When the etch step (*O)Si(OH)3 + HF(g) → *OH + SiF(OH)3(g) (HF breaking the last Si-O back bond; once the site has reacted with 1 H2O) on α-quartz SiO2(0001) slab at a geminal hydroxyl coverage of 9.7 OH/nm² (in-plane cell area of 1.44 nm²) is calculated with RPBE//r2SCAN+rVV10 (remark: r2SCAN+rVV10 missed its lab check on barriers), the barrier height ΔE‡ above the adsorbed pre-reaction complex is 1.46 eV, the relative TS energy (separated reactants = 0) is 1.38 eV, the ΔE‡_rev (adsorbed products → TS) is 2.36 eV and the overall Ea (max. rise from any state to a later one, incl. desorption) is 1.46 eV. When the reaction PH3(g) → PH2* + H* (dissociative adsorption) at the two atoms of one dimer (bare Si and bare Si) on clean Si(001)-(2×1) surface, εxx = εyy = −1.5% (surface supercell of 2.29 nm²) is calculated with rev-vdW-DF2//r2SCAN+rVV10 (remark: r2SCAN+rVV10 missed its lab check on barriers), the ΔE‡ (from the adsorbed state) is 0.72 eV, the saddle-point energy relative to the separated reactants is -0.42 eV and the reverse barrier height Eb,rev is 1.69 eV. We ran RPBE//r2SCAN+rVV10 on the reaction Ge2H5* → GeH* + GeH4(g) (elimination from an adsorbed fragment; the group's GeH3 leaves with one of its own H atoms) at the two atoms of one dimer (Ge-Ge2H5 and Ge-H) on Si(001)-(2×1):H surface, apart from the reacting sites (surface supercell of 2.36 nm²) (remark: not checked against measurements; the saddle covers only part of the step) and found that its Ea from the start of the path is 1.40 eV, its reverse barrier from an intermediate is 0.19 eV and its effective energy barrier including the desorption step (largest climb from any state to any later state) is 1.55 eV. We ran HSE06-D3(BJ)//r2SCAN+rVV10 on the reaction O-Hf(C5H5)(NMe2)2* + O3 → O-Hf(NMe2)2(C5H5O3)* (oxidant's insertion; following O-H* + HfCp(NMe2)3 → O-Hf(C5H5)(NMe2)2* + HNMe2; the grafted Hf is bonded to two O of the surface) on hydroxylated monoclinic HfO2(-111) with 2.3 terminal and 2.3 bridging OH/nm² (surface supercell of 1.31 nm²) (remark: not checked against measurements; a barrierless path may exist; one determinant describes ozone poorly) and found that its ΔE‡ (from the adsorbed state) is 0.45 eV, its saddle-point energy relative to the separated reactants is 0.34 eV and its reverse barrier height Eb,rev is 1.53 eV. When the reaction N-H* + SiMe3Cl → N-SiMe3* + HCl (first ligand exchange) on β-Si3N4(0001) bearing 6.0 NH2 groups and 6.0 NH groups per nm² (surface supercell of 1.50 nm²) is calculated with RPBE//r2SCAN+rVV10 (remark: r2SCAN+rVV10 missed its lab check on barriers), the ΔE‡ (from the adsorbed state) is 1.66 eV, the saddle-point energy relative to the separated reactants is 1.83 eV, the reverse barrier from an intermediate is 0.38 eV and the effective energy barrier including the desorption step (largest climb from any state to any later state) is 1.83 eV.